Computed values

When Si: silicon with 1 F and 1 Sn added, and 3 Si removed, in charge state −1, structure 1486ff is calculated with DFT-r2SCAN, the energy from the start is -1.43 eV.